La6PtI10 (P-1); HSE; theoretical energy gap 0.47 eV
In2CrMo5S6 (No. 6); r²SCAN+rVV10; theoretical energy gap 0.13 eV
β-tantalum oxynitride; HSE; theoretical energy gap 3.17 eV; vs experimental value: band gap 2.5 eV
KHgF3 (R3c); HSE; theoretical energy gap 2.82 eV
RuW2Se4 (P-1); r²SCAN+rVV10; theoretical energy gap 0.59 eV
Li21Pd16H21 (No. 47); r²SCAN; theoretical energy gap 0.00 eV
SrCaBN2F (No. 160); r²SCAN; theoretical energy gap 2.83 eV
Cs3Lu2Cl9 (R-3c); r²SCAN; theoretical energy gap 5.70 eV
SrCu2ThS4 (No. 10); DD-r²SCANH with spin-orbit coupling; theoretical energy gap 3.07 eV
Y3Zr2InSn2 (No. 63); r²SCAN; theoretical energy gap 0.00 eV
Mg2HgS2Br2 (No. 12); HSE; theoretical energy gap 3.19 eV
LiPdH (No. 123); r²SCAN+rVV10; theoretical energy gap 0.00 eV